Calculated properties

Calculations on the reaction CH2NC* → CHNC* + H* on Co(0001) with harmonic transition-state theory on r2SCAN+rVV10//rev-vdW-DF2 (remark: the same calculation in rev-vdW-DF2 missed its lab check on barriers) yield a log10 of the forward rate coefficient in s⁻¹ at 200 °C of 9.4, a log10 of the forward rate coefficient in s⁻¹ at 300 °C of 10.0, a log10 of the forward rate coefficient in s⁻¹ at 400 °C of 10.4 and a log10 of the reverse rate coefficient in s⁻¹ per surface site at 300 °C, for unit coverages of the reacting species of 9.0.